MoSSe (P-6m2), +2% biaxial strain in the (0001) plane by GFN1-xTB (tight binding) (remark: doubtful: it relaxed to a cell whose proportions differ from the given one's by over 8%) -> direction-averaged hole mass m<sub>h</sub> (harmonic mean) 1.410 m₀, strain energy E<sub>s</sub> 7.814 meV/atom, mean in-plane stress σ<sub>∥</sub> (positive = tensile) 3.193 GPa